Calculated properties

Task: estimate the r2SCAN+U result for W3Ta2OsAl2Mg2Ba10O30 (space group No. 71).
Answer: density 7.78 g/cm3 and formation energy ΔEcp relative to the most competing phases 60 meV per atom

Q: What does r²SCAN give for Sc4CuN4 (space group No. 139)?
A: The density is 4.72 g/cm3, the cohesive energy is 6.17 eV atom⁻¹ and the Fermi-level density of states is 0.145 per eV per atom.